| Formula | Symmetry | System | Functional | Result |
|---|---|---|---|---|
| Sn2Pd2Ag7Sb | P-3m1 | at 12 GPa | GGA-PBEsol | lattice constant a 4.508 Å; lattice constant c 11.12 Å; density 11.26 g/cm³; mean distance to the nearest neighbour 2.746 Å; mean distance from the Pd site to its 8 nearest neighbours 2.760 Å |
| InGa5N6 | Pmm2 | - | PET-OMat-S (machine-learned potential) | bulk modulus 155 GPa |
| In2Rh8TiHf5 | P2/m | +2.4% biaxial strain in the (100) plane | r²SCAN | volume 17 Å³/atom |
| TiTa2Si3C6 | P3m1 | +2% biaxial strain in the (11-20) plane | HSEsol | calculated band gap 0.0 eV |